bare (110) face of tungsten, reaction Ta(NtBu)(NMe2)3 → Ta(NtBu)(NMe2)2* + NMe2* (Ta(NtBu)(NMe2)3 = (tert-butylimido)tris(dimethylamido)tantalum) at a full inhibitor layer of aniline (bound by aniline → C6H6N* + ½ H2; 2.0 per nm²), less one molecule per cell,, 1.48 nm² supercell | r2SCAN+rVV10 (remark: an unconfirmed saddle) | net Bader charge of the reacting W atom at the TS: -0.10 e | net Bader charge of the reacting Ta atom at the TS: 2.21 e | net Bader charge of the reacting N atom at the TS: -1.21 e